Calculated properties

PBEsol predicts that Hf2W2NbN5 in Cm, no. 8 has a DOS within ~0.2 eV of E_F of 0.299 states/eV per atom.
PBEsol gives Pb2NI in R-3m, no. 166 a DOS within ~0.2 eV of E_F of 0.152 states/eV per atom and a Fermi velocity averaged over the Fermi surface of 4.764 10⁵ m/s.
PBEsol predicts that MoSiC2 in P3m1, no. 156 has a DOS within ~0.2 eV of E_F of 0.428 states/eV per atom.
revPBE predicts that Mn2NiAuBi2 in R3m, no. 160 has a DOS within ~0.2 eV of E_F of 0.226 states/eV per atom, a spin polarization P close to the Fermi level of 57.36 % and a largest atomic spin magnetic moment of 4.015 μ_B.
r2SCAN gives Li6CS in P-6m2, no. 187 ((0001)-plane biaxial strain: +3%, cell clamped out of plane) a DOS within ~0.2 eV of E_F of 0.080 states/eV per atom.
LDA predicts that TiZr2TaSi4 in Pmmm has a DOS within ~0.2 eV of E_F of 0.504 states/eV per atom.
PBEsol predicts that LiPd2Sn in Fm-3m, no. 225 has a DOS within ~0.2 eV of E_F of 0.398 states/eV per atom and a Fermi velocity averaged over the Fermi surface of 8.677 10⁵ m/s.
revPBE predicts that Cr3CoAs4 in P2/m has a DOS within ~0.2 eV of E_F of 0.689 states/eV per atom, a spin polarization P close to the Fermi level of 0.88 % and a largest atomic spin magnetic moment of 2.345 μ_B.
r2SCAN predicts that Ca3Hf3Sn2C2 in P-4m2, no. 115 has a DOS within ~0.2 eV of E_F of 0.504 states/eV per atom.
In experiments on Ag (Fm-3m), the shear modulus is 28 GPa (fcc), the Young's modulus is 82.7 GPa (293 K, isotropic aggregate), the C11 is 129.8 GPa (fcc, single crystal, 100 K) and the C12 is 92 GPa (fcc). optB88-vdW predicts that Ag in Fm-3m has a DOS within ~0.2 eV of E_F of 0.272 states/eV per atom, a Fermi velocity averaged over the Fermi surface of 14.07 10⁵ m/s, a Hill-averaged shear modulus G_H of 27.59 GPa, an E_Hill of 75.66 GPa, a C11 of 117.6 GPa and a C12 of 87.98 GPa.
PBE gives Nb3VCN3 in Pmm2, no. 25 (under uniaxial strain of +1% in the [010] direction) a DOS within ~0.2 eV of E_F of 0.567 states/eV per atom, a strain-induced change in total energy of 1.685 meV/atom and a tension-positive uniaxial stress of 5.440 GPa.
PBEsol gives LuNi2Si2 in I4/mmm, no. 139 a DOS within ~0.2 eV of E_F of 0.590 states/eV per atom, a direction-averaged ω_p of 5.179 eV, a Drude plasma frequency for light polarized in the basal plane of 4.630 eV, a Drude plasma frequency for light polarized along c of 6.130 eV, an orientation-averaged ρλ product of 9.361 10⁻¹⁶ Ω m² and a resistivity–mean free path product in the basal plane of 11.17 10⁻¹⁶ Ω m².